Calculated properties

(001)-oriented monoclinic Cu6Ni5Rh surface (#10), 6.1 Å thin film / DFT-PBEsol / work function 5.12 eV
(100)-oriented tetragonal AgAl2Co surface (#119), 11.0 Å thin film / r2SCAN+rVV10 / work function 4.12 eV